compound; case; theory; sum of net atomic Bader charges over the adsorbate [e]; ΔΦ (after minus before adsorption) [eV]; highest-frequency harmonic mode of the adsorbate [cm-1]
CH3C(CH2)N on the Si-terminated (111) surface of CoSi2 precovered with 2.7 Co/nm²; 1.12 nm² cell; rev-vdW-DF2; -1.31; -0.67; 3036